Calculated properties

Mg2ZnS2Se (Cmc21) was studied in DFT (PBEsol), where its Debye temperature from elastic constants equals 299.5 K.
D03 Fe3Ga (+6.75% shear strain between [001] and [110]) was studied in HSE06 hybrid DFT (remark: doubtful: the cells may be in different spin or electronic states, so their differences needn't come from the stated change), where its net spin moment equals 2.1 μB per atom.